Simulation summary

We ran LAK on r2SCAN geometries on a Ga atom (bonded to 4 O at 1.82 to 1.88 Å) in am-InGaZnO4 (defect-free, melt-quenched sample 4) (remark: such values missed their lab check; a learned potential made the glass) and found that its ⁷¹Ga QCC (C_Q) is 16.2 MHz.